{"formula": "InGa4Bi", "sg": "F-43m, no. 216", "xc": "N12", "mean density of states in a window of roughly ±0.4 eV centred on EF [states/eV per atom]": 0.467}
{"formula": "MgAl2SnO6", "sg": "R3, no. 146", "xc": "MACE-MPA-0 (machine-learned potential)", "Hill-averaged shear modulus GH [GPa]": 94.87, "aggregate Young's modulus Y (VRH) [GPa]": 241.6, "elastic stiffness constant C11 [GPa]": 336.2, "elastic stiffness constant C12 [GPa]": 136.8, "elastic stiffness constant C13 [GPa]": 87.43, "elastic stiffness constant C33 [GPa]": 311.2}
{"formula": "Y2Ir3CoGa4", "sg": "P-4m2, no. 115", "case": "Vac_Ir× center (4-fold site), supercell of 30 atoms", "xc": "r²SCAN+SOC", "mean density of states in a window of roughly ±0.4 eV centred on EF [states/eV per atom]": 0.562}
{"formula": "YbRh2Si2", "sg": "I4/mmm, no. 139", "case": "Vac_Si× center, vs. pure elements, 25 atoms/cell", "xc": "MACE-MPA-0 (machine-learned potential)", "E_f [eV]": 2.88}
{"formula": "Hf3N", "sg": "P6322, no. 182", "xc": "hybrid DFT (HSE06)", "remark": "doubtful: it includes the strain energy of another functional's geometry", "formation energy [eV atom⁻¹]": -1.01}
{"formula": "TlInF3", "sg": "C2/m", "case": "(110) surface, 4.2 Å film", "xc": "r²SCAN+SOC", "theoretical bandgap [eV]": 3.62}
{"formula": "Cd3Zn4S3Te4", "sg": "R3m, no. 160", "case": "As_Te center (next to 1 Cd and 3 Zn), 1 of 12 replaced", "xc": "DFT (r2SCAN)", "lattice parameter along the a axis [Å]": 4.191, "unit-cell parameter c [Å]": 73.74, "average of the 4 shortest interatomic distances from the doping site [Å]": 2.452, "volumetric strain based on volume per atom [%]": -1.718}
{"formula": "NbS", "sg": "P3m1, no. 156", "case": "Hf_Nb center, 1 of 18 replaced", "xc": "DFT-PBEsol", "substitution energy [eV]": -0.97}
{"formula": "Hf4Cu4Ge2Si2BiSb3", "sg": "Fmm2, no. 42", "xc": "DFT (LDA)", "remark": "doubtful: it includes the strain energy of another functional's geometry", "ΔE_mix vs. P-4m2 Hf2Cu2GeSiSb2 and P-4m2 Hf2Cu2GeSiBi2 [meV/atom]": 2.014}
{"formula": "RhPt2", "sg": "I41/amd", "case": "(001) surface, 17.4 Å film", "xc": "r²SCAN+rVV10", "WF [eV]": 5.54}
{"formula": "imiterite (Ag2HgS2)", "xc": "hybrid DFT (HSE06)", "formation energy [eV atom⁻¹]": -0.16}
{"formula": "RuPtNiAl3", "sg": "P4mm, no. 99", "xc": "DFT (r2SCAN)", "atomic volume [Å³ per atom]": 13.1}
{"formula": "Sc2S3", "sg": "P-3m1", "case": "sheet, 1 layer", "xc": "HSE06+D3", "theoretical min. direct gap [eV]": 3.534, "directionally averaged hole effective mass (harmonic mean) [m0]": 0.354, "experiment": "bulk Sc2S3 (Fddd): band gap 2.78 eV"}
{"formula": "Fe4RuCoAl6", "sg": "Cmmm, no. 65", "xc": "PET-OMat-S (machine-learned potential)", "formation energy [eV atom⁻¹]": -0.43}
{"formula": "Ga3Al2P3Sb2(100) surface", "sg": "Imm2, no. 44", "case": "thickness t = 6.1 Å", "xc": "SevenNet-0 (machine-learned potential)", "surface energy per unit area [J m-2]": 0.55}
{"formula": "Hf3ZnGa3", "sg": "C2/m, no. 12", "case": "Ge_Ga center (next to 1 Ga, 5 Hf and 3 Zn), 1 of 18 replaced", "xc": "DFT (LDA)", "remark": "doubtful: it includes the strain energy of another functional's geometry", "substitution energy [eV]": -0.10}
{"formula": "HfZrPd2Cu2Al2", "sg": "P-4m2, no. 115", "case": "Vac_Hf× center, supercell of 32 atoms", "xc": "vdW-DF2", "mean density of states in a window of roughly ±0.4 eV centred on EF [states/eV per atom]": 0.506}
{"formula": "Ta5MoN6", "sg": "P-6", "case": "P substituting for N, 5.56% P", "xc": "hybrid DFT (HSE06)", "mean density of states in a window of roughly ±0.4 eV centred on EF [states/eV per atom]": 0.219}
{"formula": "Na2ScAgF6", "sg": "R3, no. 146", "case": "O_F center (4-fold site), 1 of 24 replaced", "xc": "SevenNet-l3i5 (machine-learned potential)", "substitution energy [eV]": 3.35}
{"formula": "Mg2HfO4", "sg": "Fd-3m, no. 227", "case": "N_O center, x_N = 12.5%", "xc": "RS-DDH", "theoretical widest gap in the density of states around EF [eV]": 3.630, "theoretical ε(lowest unoccupied) − ε(highest occupied) [eV]": 0.000, "total spin moment ms of the cell [μ_B]": 1, "highest spin magnetic moment among all atomic sites [μ_B]": 0.590}
{"formula": "MnRh5Cu2", "sg": "I4/mmm, no. 139", "xc": "DFT-PBEsol", "bulk modulus [GPa]": 234}
{"formula": "K2PuCl6(110) surface", "sg": "C2/m, no. 12", "case": "thickness t = 17.6 Å", "xc": "DFT-PBEsol", "net spin moment [Bohr magnetons per atom]": 0.44}
{"formula": "D019 Ni3Sn", "case": "Cd_Ni center, 1 of 18 replaced", "xc": "DFT-PBEsol", "substitution energy [eV]": 1.12}
{"formula": "ReGa3", "sg": "P42/mnm", "case": "(100) surface, 12.9 Å film", "xc": "DFT (r2SCAN)", "WF [eV]": 4.42}